| Crystal | Symmetry | Case | Functional | Remark | Result |
|---|---|---|---|---|---|
| tetragonal Ta3NbMo4 | P4/mmm, #123 | Ti dopant on a Ta site (site 3 of 3), 1 out of 12 | HISS | - | density of states within about 0.4 eV of the Fermi level 0.703 states/eV per atom |
| tetragonal ScTiO | P4/nmm, #129 | (110) facet, film 6.6 angstroms in thickness | r²SCAN | - | work function 3.17 eV |
| tetragonal HfPd4Zn5 | P4/mmm, #123 | (110) facet, film 8.7 angstroms in thickness | GGA-PBEsol | - | density of states within about 0.2 eV of the Fermi level 0.503 states/eV per atom |
| MgPd2As | - | (001) film, about 8 Å thick (on the ordered crystal's own axes) | HSE | - | work function 4.56 eV |
| orthorhombic NbTi5Si6 | Immm, #71 | neutral antisite Nb on the Ti sublattice (site 1 of 3), calculated in a cell of 24 atoms | GAM | - | density of states within about 0.4 eV of the Fermi level 0.604 states/eV per atom |
| monoclinic Mg3SSe2 | Cc, #9 | (010) facet, film 12.4 angstroms in thickness | r²SCAN | - | electron affinity 2.94 eV |
| MnAu2Zn | Fm-3m | (110) surface, 6.6 Å film | optPBE-vdW | doubtful: it includes the strain energy of another functional's geometry | surface energy 1.02 J/m2 |
| monoclinic Rh2Ga5 | C2/c, #15 | (001) facet, film 3.6 angstroms in thickness | GGA-PBEsol | - | mean distance to the nearest neighbour 2.459 Å; distance between the film's outermost nuclei 3.850 Å; shortest distance between two atoms 2.435 Å |
| orthorhombic HfWSi | Pnma, #62 | Co dopant on a Si site, 1 out of 8 | GGA-PBEsol | - | density of states within about 0.4 eV of the Fermi level 0.479 states/eV per atom |
| rhombohedral HfV3C4 | R-3m, #166 | - | GGA-PBEsol | - | density of states within about 0.2 eV of the Fermi level 0.475 states/eV per atom; shear modulus (Hill average) 206.7 GPa; Young's modulus (Hill average) 504.6 GPa; elastic constant C11 559.7 GPa; elastic constant C12 148.6 GPa; elastic constant C13 189.4 GPa |
| monoclinic Al2Ga6TeS5Se2 | Cm, #8 | - | DFT-LDA | - | hole mass (harmonic mean over directions) 0.341 m_e |
| rhombohedral CuNbSe3 | R-3, #148 | - | MACE-MPA-0 (machine-learned potential) | - | formation energy -0.46 eV/atom |
| monoclinic Sc3HfTi4N8 | C2/m, #12 | - | SevenNet-0 (machine-learned potential) | - | formation energy -1.86 eV/atom |
| orthorhombic In3Ga4AlAs8 | Amm2, #38 | neutral interstitial H, calculated in a cell of 32 atoms | HSE | - | calculated widest gap near the Fermi level 0.678 eV; calculated gap between filled and empty levels 0.000 eV |
| orthorhombic AgCu5 | Amm2, #38 | - | HISS | - | density of states within about 0.2 eV of the Fermi level 0.228 states/eV per atom |
| tetragonal UNiB4 | I4/mmm, #139 | P dopant on a B site (3-fold site), 1 out of 32 | r²SCAN | doubtful: it includes the strain energy of another functional's geometry | substitution energy 0.34 eV |